DFT results

With PBEsol+DMFT, we obtain for Y6Mn2Al2PS13 [P1] (remark: not the ground state) a maximum long-time d-shell magnetic moment in the paramagnetic phase of 4.495 μB and a highest instantaneous on-site magnetic moment of the d electrons of 4.554 μB.
Calculations on the (110) surface of tetragonal Ta5Rh [#123] (film thickness 4.6 Å) with PBEsol+DMFT yield a maximum long-time d-shell magnetic moment in the paramagnetic phase of 0.061 μB, a highest instantaneous on-site magnetic moment of the d electrons of 1.264 μB and a quasiparticle mass enhancement of 1.013.
With PBEsol+DMFT, we obtain for a neutral Mn-on-Cu antisite defect in orthorhombic BaCuMnSe3 [#63] (36-atom supercell) a maximum long-time d-shell magnetic moment in the paramagnetic phase of 4.178 μB and a highest instantaneous on-site magnetic moment of the d electrons of 4.256 μB.
With PBEsol+DMFT, we obtain for D03 Fe3Ge a maximum long-time d-shell magnetic moment in the paramagnetic phase of 2.349 μB and a highest instantaneous on-site magnetic moment of the d electrons of 2.607 μB.
With PBEsol+DMFT, we obtain for As substituting for Mn (5-fold site) in eta-Mn3N2 [#139] (substituted fraction x = 1/24) a maximum long-time d-shell magnetic moment in the paramagnetic phase of 4.224 μB and a highest instantaneous on-site magnetic moment of the d electrons of 4.327 μB.
Calculations on tetragonal Pd5Ni [#123] with PBEsol+DMFT yield a maximum long-time d-shell magnetic moment in the paramagnetic phase of 0.702 μB, a highest instantaneous on-site magnetic moment of the d electrons of 1.071 μB and a quasiparticle mass enhancement of 1.538.
With PBEsol+DMFT, we obtain for N substituting for Se in Ni3In2Se2 [R-3m] (1 in 8) a maximum long-time d-shell magnetic moment in the paramagnetic phase of 0.079 μB and a highest instantaneous on-site magnetic moment of the d electrons of 1.023 μB.
With PBEsol+DMFT, we obtain for tetragonal Ba2RhH5 [#107] a maximum long-time d-shell magnetic moment in the paramagnetic phase of 0.018 μB and a highest instantaneous on-site magnetic moment of the d electrons of 1.022 μB.